Calculated properties

1. CCCC(C)O adsorbed on η2-CuAl(001) terminated by Al and Cu (axes b < c < a): rev-vdW-DF2 (remark: the surface itself rearranges) shortest bond from adsorbate C to surface Al 1.97 Å, shortest bond from adsorbate C to surface Cu 1.92 Å, shortest bond from adsorbate O to surface Al 1.82 Å, longest C-C bond length within the adsorbate 1.45 Å, C-O bond length within the adsorbate 1.33 Å